Crystal & Symmetry & System & Method & Remark & Result \\
\hline
cubic gold dialuminide & No. 225 & Li_Al center & optB86b-vdW on r2SCAN geometries & not checked against measurements & dissolution energy of Li with elemental bulk Li and Al as reference states 0.06 eV \\
MoN & Pnma & S trapped at a vacancy of Mo, S next to 5 Mo and 4 N, host N displaced off the lattice sites, including the vacancy's formation, S taken from S2 gas, removed Mo referred to the pure element & DFT (r2SCAN) & not checked against measurements; the defect's cell may have distorted, which slightly raises its energy & E_sol (no ZPE) 2.99 eV; dissolution energy including zero-point vibrational energy 3.04 eV \\
tetragonal copper dialuminide & No. 140 & Nb_Al center & DFT (r2SCAN) & not checked against measurements & dissolution energy of Nb with elemental bulk Nb and Al as reference states 0.08 eV \\
cubic platinum dialuminide & No. 225 & F_i center, most stable site, F next to 2 Al, host Pt displaced off the lattice sites, F taken from F2 gas & DFT (r2SCAN) & not checked against measurements; the lowest interstitial has a host atom off its site, which may take a high barrier to reach; in the undisturbed crystal it would dissolve less, bind to vacancies more strongly and perhaps move faster & E_sol (no ZPE) -2.41 eV; dissolution energy including zero-point vibrational energy -2.39 eV \\
Nb4N3 & I4/mmm & Ni on N's site, the lowest of the inequivalent sites, rich limits set by the pure elements or spontaneous vacancies, ignoring other compounds & optB86b-vdW on r2SCAN geometries & not checked against measurements & dissolution energy of Ni from bulk Ni (Nb-rich) 2.25 eV; dissolution energy of Ni from bulk Ni (N-rich) 4.93 eV \\
single interstitial Ni atom in a-Si4O5N2 & - & net charge 0, mean of per-cell minimum-energy sites & PBEsol on r2SCAN geometries & not checked against measurements; a learned potential made the glass & solution energy referenced to bulk Ni 1.35 eV; incorporation energy relative to an isolated Ni atom -4.10 eV \\
V2AlC & P63/mmc & Ir on C's site & PBEsol on r2SCAN geometries & not checked against measurements & dissolution energy of Ir with bulk Ir and diamond as reference states 5.54 eV \\
single interstitial Ge atom in a-TiO2 & - & q = +4, EF = Eg/2 above the VBM, average of the lowest-energy sites of all cells & DD-PBE0 on r2SCAN geometries & not checked against measurements; a learned potential made the glass & incorporation energy relative to an isolated Ge atom -7.18 eV \\
hexagonal dipalladium silicide & No. 189 & Os_Pd center, lowest-energy inequivalent site, rich limits bounded by the elemental phases or spontaneous vacancy formation, competing compounds not considered & DFT (r2SCAN) & not checked against measurements & dissolution energy of Os from bulk Os (Pd-rich) 1.52 eV; dissolution energy of Os from bulk Os (Si-rich) 0.48 eV \\
trigonal tungsten hemicarbide & No. 162 & Mg_W center, chemical-potential range limited by precipitation of the pure elements or by vacancies forming spontaneously, without other compounds as competing phases & PBEsol on r2SCAN geometries & not checked against measurements & dissolution energy of Mg from bulk Mg (W-rich) 0.30 eV; dissolution energy of Mg from bulk Mg (C-rich) 0.20 eV \\
orthorhombic nickel monosilicide & No. 62 & Br_i center, Br replaces Si, displaced Si sits on a Ni site, displaced Ni goes off-lattice (lowest-energy site), 6 Ni/3 Si neighbours, Br delivered from HBr with H2 evolved & DFT (r2SCAN) & not checked against measurements; the small cell strains the interstitial, raising its energy & E_sol (no ZPE) 6.03 eV; dissolution energy including zero-point vibrational energy 6.03 eV \\
single interstitial Co atom in a-Y2O3 & - & q = +3, EF = Eg/2 above the VBM, average of the lowest-energy sites of all cells & PBEsol on r2SCAN geometries & not checked against measurements; a learned potential made the glass; the glass settled further in some cells & solution energy referenced to bulk Co 2.48 eV; incorporation energy relative to an isolated Co atom -3.34 eV \\